Task: estimate the RPBE//rev-vdW-DF2 result for the reaction Ru(dmbd)(CO)3* → Ru(CO)3* + dmbd* on Ru(0001) precovered with 0.6 dmbd per nm² (1.59 nm² cell, dmbd: 2,3-dimethylbutadiene) (remark: DFT didn't follow the whole path).
Answer: transition-state level on the energy profile, with the gas-phase reactant as zero 0.40 eV

Task: estimate the PBE0-D3(BJ) on r²SCAN+rVV10 geometries result for the reaction Mg-O + H2O → Mg-OH + H-O of one molecule with one Mg-O bond in a-CaMgSi2O6 (at one 1.97 Å bond picked as typical, with the attacked Mg bonded to 6 O, and the leaving O to 1 Si, 1 Mg and 1 Ca at angles of 101° and 129° to the bond) (remark: the same calculation in r2SCAN+rVV10 missed its lab check on reaction energies; a learned potential made the glass; other bonds change too; the search is unsure in glasses with a metal; the attacked bond doesn't fully break).
Answer: energy of the product minus that of the free molecule plus the empty glass 0.28 eV